First-principles data

Calculations on a 3-atom Rh cluster on bare Si0.5Ge0.5(100), with buckled dimers (p(2×2)) (lowest form found, including any reaction with the surface) with DFT (PBEsol) (remark: the same calculation in r2SCAN+rVV10 missed its lab check; may include a change of the surface itself; an atom lies within the surface; it reacts with the surface, and a lower structure may well be missing) yield an excess energy per atom relative to the bulk metal of -0.35 eV and a cohesive energy per atom of the adsorbed cluster, including its bonding to the surface, vs. free atoms (positive = bound) of 7.03 eV.